DFT results

compound, case, method, remark, result
bare monoclinic HfO2(001), "ordered monolayer of the thiol C11H24S (R-SH → RS* + H*, R = undecyl, H* on a surface anion)", BEEF-vdW on rev-vdW-DF2 geometries, "not checked against measurements; a small difference, which magnifies errors; at one density or more, includes a rearrangement of the surface", energy change per molecule added on taking the packing density from 2.53 to 3.79 per nm² (negative if energy is released) -1.3 eV
"hydroxylated α-Al2O3(0001), with 15.3 bridging OH per nm²", "ordered monolayer of the silanetriol C8H20O3Si (O-H* + R-Si(OH)3 → O-Si(OH)2R* + H2O, R = octyl)", optB88-vdW on rev-vdW-DF2 geometries, "not checked against measurements; the silanes aren't cross-linked; a small difference, which magnifies errors", energy change per molecule added on taking the packing density from 3.41 to 5.11 per nm² (negative if energy is released) -0.2 eV
bare m-WO₃(001) surface, "ordered monolayer of the thiol C12H26S (R-SH → RS* + H*, R = dodecyl, H* on a surface anion)", optB88-vdW on rev-vdW-DF2 geometries, "not checked against measurements; a small difference, which magnifies errors; at one density or more, protons moved, so the layer isn't quite the equation's product", energy change per molecule added on taking the packing density from 1.84 to 3.69 per nm² (negative if energy is released) -2.5 eV
clean Mo(110) single-crystal surface, "ordered monolayer of the phosphonic acid C12H24F3O3P (R-PO(OH)2 → RPO3H* + ½ H2, R = 12,12,12-trifluorododecyl)", rev-vdW-DF2, "not checked against measurements; a small difference, which magnifies errors", energy change per molecule added on taking the packing density from 3.58 to 4.09 per nm² (negative if energy is released) -3.7 eV; energy change per molecule added on taking the packing density from 4.09 to 4.77 per nm² (negative if energy is released) -4.5 eV